crystal, space group, system, theory, remark, result
pristine β-Si3N4(0001), -, "surface Si atom (bonded to 3 N, and to N of the adsorbate; 0.3 Å below the adsorbate-free surface's top heavy atom) beside intact adsorbed N2O, adsorbed at an areal density of 0.67/nm²", r2SCAN on r2SCAN+rVV10 geometries, "the surface is metastable, as it has a lower form", Q_Bader of Si (ground state) 2.97 e; atoms-in-molecules (AIM) charge on Si with the core vacancy present and its charge counted 2.75 e
4H-SiC, P63mc, "B on Si's site next to Cl on C's site, 4H polytype, charge 0, on the C site with 4 Si at 1.88 to 1.90 Å and the Si site with 4 C at 1.88 to 1.89 Å, atom: Si with 3 C at 1.85 Å and 3 Si at 2.48 to 2.49 Å, 2.6 Å from the defect", r²SCAN, -, QTAIM atomic charge of Si in the ground state 1.94 e; Δq_Bader(Si) relative to the pristine bulk -0.80 e
unpassivated silicon (100) in the p(2×2) tilted-dimer structure, -, "surface Si atom (bonded to 3 Si, and to N of the adsorbate; 0.4 Å below the adsorbate-free surface's top heavy atom) beside reacted SiH2(NHtBu)2 (split into C8H21N2Si (on Si) and H (on Si)), adsorbed at an areal density of 0.42/nm²", r2SCAN on r2SCAN+rVV10 geometries, other products may be lower, Q_Bader of Si (ground state) 0.19 e; atoms-in-molecules (AIM) charge on Si with the core vacancy present and its charge counted -0.60 e
dimerized (100) surface of Si0.5Ge0.5 with (2×1) periodicity and one chlorine atom adsorbed on each dimer atom, -, "Si atom (in C6H16NSi; bonded to 2 H and N, and to Cl of the surface) of reacted SiH3(NiPr2) (split into C6H16ClNSi (with Cl from the slab, with no bond to the surface) and H (on Ge)), adsorbed at an areal density of 0.82/nm²", r2SCAN on r2SCAN+rVV10 geometries, one random arrangement of the alloy; other products may be lower, Q_Bader of Si (ground state) 2.79 e; atoms-in-molecules (AIM) charge on Si with the core vacancy present and its charge counted 2.20 e; increase in the adsorbate's Bader electron population with the core hole (an overestimate of the charge transfer) 0.40